First-principles data

We ran HSE06+D3(BJ) on Sn2ZrS3Se3 [No. 156] (+1% biaxial strain in the (0001) plane) and found that its cell volume per atom is 23.4 Å³ per atom.